Simulation summary

Formula; System; Method; Remark; Result
clean (0001)-oriented α-Al2O3 surface; "surface Al atom (bonded to 5 O; 1.1 Å below the adsorbate-free surface's top heavy atom; one of 2 alike) beside reacted NF3 (split into NO (with O from the slab, with no bond to the surface) and 3 × F (on Al)), 0.73 nm⁻² coverage"; r²SCAN on r²SCAN+rVV10 geometries; other products may be lower; "Bader charge of Al (ground state) 2.48 e; Bader charge of Al (with the core hole, counting its charge) 2.92 e; range of the initial-state Al 2p3/2 shifts over the like atoms (highest less lowest) 0.13 eV"
O vacancy in amorphous In–Ga–Zn–O with a cation ratio In:Ga:Zn of 1:4:1; 174-atom cell, configuration 3; HISS; "a learned potential made the glass; not checked against measurements"; transition level below conduction band (+2/0, between each charge's most stable site) 0.44 eV
reaction C2* → 2 C* on Si-terminated IrSi(011) (axes b < a < c); -; harmonic transition-state theory on rev-vdW-DF2; "this method missed its lab check on barriers; a lower path, on which other bonds change too, may exist"; "log10 of the forward rate constant in s⁻¹ (200 °C) -12.8; log10 of the forward rate constant in s⁻¹ (300 °C) -8.3; log10 of the forward rate constant in s⁻¹ (400 °C) -5.1; log10 of the backward rate constant in s⁻¹ (300 °C, per site at unit coverages) 4.1"
α-quartz SiO2; substitutional Pb on the Si site, total magnetic moment 1 μB for q = -1 and 0 μB for q = -2; DFT-r2SCAN; "one vibration describes it poorly; such barriers missed their lab check, and real ones can be far lower"; Marcus capture barrier (hole capture at charge -2) 0.92 eV
CH2CHCC/Cu(111); -; rev-vdW-DF2; this method missed its lab check; formation energy (against CH4(g) and H2(g)) 6.08 eV
the gas-phase dissociative electron attachment e⁻ + InCl2Br → InClBr⁻ + Cl; -; CCSD(T)//ωB97X-D3(BJ); not checked against measurements; thermochemical threshold energy at 0 K 0.30 eV
the aqueous equilibrium [VOF4(H2O)]⁻ + HF ⇌ [VF5(OH)]⁻ + H2O; -; ωB97M-V/C-PCM//B3LYP-D4 with no outer waters; not checked against measurements, and ωB97M-V/SMD's mean absolute error on binding constants is 8.1 log units; log10 of the equilibrium constant at 25 °C -17.4
hydrogen-passivated (2×1) reconstruction of the silicon (001) surface, outside the reaction site; "reaction B2H6(g) → BH3* + BH3(g) (dissociative adsorption; one BH3 stays on the Si atom) at the two atoms of one dimer (bare Si and bare P), 2.36 nm² slab cell"; rev-vdW-DF2//r²SCAN+rVV10; "r2SCAN+rVV10 missed its lab check on barriers; a lower path may exist; no saddle was found"; "activation barrier (from the adsorbed state) 1.28 eV; overall barrier (largest rise from any state to a later one, desorption included) 1.28 eV"
amorphous form of InGaZnO4; "metal with a share of the trapped electrons at interstitial H (charge -1; with two electrons trapped on metals)"; LAK on r²SCAN geometries; "such values missed their lab check, which had only other elements; a learned potential made the glass; some sites may ionize in a larger cell; some sites aren't minima in HSE06; most sites include a lasting rearrangement of the glass; most sites are probably less stable than at charge +1"; "size of the quadrupole coupling C_Q of ¹¹⁵In (mean over the 32 sites where it's bonded to 4 O) 276 MHz; size of the quadrupole coupling C_Q of ¹¹⁵In (mean over the 14 sites where it's bonded to 5 O) 215 MHz"
hydroxylated monoclinic ZrO2(-111), with 4.5 bridging OH per nm²; "reaction O-H* + HfCl4 → O-HfCl3* + HCl at a full inhibitor layer of bis(dimethylamino)dimethylsilane (bound by SiMe2(NMe2)2 + H* → SiC4H12N* + C2H7N; 2.3 per nm²), 1.33 nm² cell, gas at 10 Pa"; transition-state theory on r²SCAN+rVV10; "not checked against measurements; a higher saddle may lie on the way; from a constrained structure, not a true saddle; other bonds change too; the reference layer relaxed to a lower form; the true top may be higher; with estimated vibrations"; "log10 of the net rate per site in s⁻¹, ignoring competing reactions (150 °C) -27.5; log10 of the net rate per site in s⁻¹, ignoring competing reactions (250 °C) -22.4; log10 of the net rate per site in s⁻¹, ignoring competing reactions (350 °C) -18.8"
O transfer from adsorbed MoO2Cl to the Mo/Si-terminated tetragonal MoSi2(110) surface to give MoOCl* and O*; -; harmonic transition-state theory on RPBE//rev-vdW-DF2; -; "log10 of the forward rate constant in s⁻¹ (200 °C) 8.2; log10 of the forward rate constant in s⁻¹ (300 °C) 8.9; log10 of the forward rate constant in s⁻¹ (400 °C) 9.4; log10 of the backward rate constant in s⁻¹ (300 °C, per site at unit coverages) 6.8"
gaseous BClI2; name: chlorodiiodoborane; ωB97X-D3(BJ); -; "B-Cl distance 1.731 Å; B-I distance (center to ligand) 2.103 Å; Cl-B-I angle 120 degrees; I-B-I angle 120 degrees"